| Crystal | Symmetry | Case | Theory | Remark | Surface formation energy [J m-2] |
|---|---|---|---|---|---|
| Al$_2$AsBi(11-20) surface | R3m | film 6.3 angstroms in thickness | MACE-MPA-0 (machine-learned potential) | - | 0.36 |
| B1 ZrN(001) surface | - | film 11.4 angstroms in thickness | PET-MAD-S 1.6 (machine-learned potential) | - | 1.43 |
| VWCN(11-20) surface | R3m | film 9.1 angstroms in thickness | PET-MAD-S 1.6 (machine-learned potential) | - | 2.35 |
| CdZnSe2 | Pmc21 | (010) surface, 7.2 Å film | PBEsol+U | doubtful: it includes the strain energy of another functional's geometry | 0.33 |
| GaNbO$_4$(100) surface | I-4m2 | film 3.8 angstroms in thickness | SevenNet-0 (machine-learned potential) | - | 0.45 |
| In$_5$N$_4$As(100) surface | Imm2 | film 7.3 angstroms in thickness | SevenNet-l3i5 (machine-learned potential) | - | 0.78 |
| TlYS$_2$(11-20) surface | R-3m | film 7.9 angstroms in thickness | LDA | doubtful: it includes the strain energy of another functional's geometry | 0.77 |
| Ni$_2$ZnGa(110) surface | P4/mmm | film 10.1 angstroms in thickness | PBEsol | - | 1.52 |